Simulation summary

## gaseous TaF2Cl3, name: trichlorodifluorotantalum
binary-encounter-Bethe (BEB) theory on G0W0 levels//ωB97X-D3(BJ) results
remark: not checked against measurements
total electron-impact ionization cross section at 200 eV: 12.6 Å²
total electron-impact ionization cross section at 500 eV: 7.64 Å²
total electron-impact ionization cross section at 1000 eV: 4.69 Å²

## gaseous NiF2, name: nickel difluoride
binary-encounter-Bethe (BEB) theory on G0W0 levels//ωB97X-D3(BJ) results
remark: not checked against measurements
total electron-impact ionization cross section at 200 eV: 5.40 Å²
total electron-impact ionization cross section at 500 eV: 3.83 Å²
total electron-impact ionization cross section at 1000 eV: 2.53 Å²

## gaseous SiF3(O2CH), name: trifluoro(formato)silane
binary-encounter-Bethe (BEB) theory on G0W0 levels//ωB97X-D3(BJ) results
remark: not checked against measurements
total electron-impact ionization cross section at 200 eV: 9.10 Å²
total electron-impact ionization cross section at 500 eV: 5.92 Å²
total electron-impact ionization cross section at 1000 eV: 3.74 Å²

## gaseous (CF3)2C=CH2, name: hexafluoroisobutene
binary-encounter-Bethe (BEB) theory on G0W0 levels//ωB97X-D3(BJ) results
remark: not checked against measurements
total electron-impact ionization cross section at 200 eV: 12.4 Å²
total electron-impact ionization cross section at 500 eV: 8.16 Å²
total electron-impact ionization cross section at 1000 eV: 5.18 Å²

## gaseous CF3CN, name: trifluoroacetonitrile
binary-encounter-Bethe (BEB) theory on G0W0 levels//ωB97X-D3(BJ) results
remark: not checked against measurements
total electron-impact ionization cross section at 200 eV: 6.93 Å²
total electron-impact ionization cross section at 500 eV: 4.54 Å²
total electron-impact ionization cross section at 1000 eV: 2.88 Å²

## gaseous BH2(OH), name: hydroxyborane
binary-encounter-Bethe (BEB) theory on G0W0 levels//ωB97X-D3(BJ) results
remark: not checked against measurements
total electron-impact ionization cross section at 200 eV: 3.62 Å²
total electron-impact ionization cross section at 500 eV: 2.19 Å²
total electron-impact ionization cross section at 1000 eV: 1.34 Å²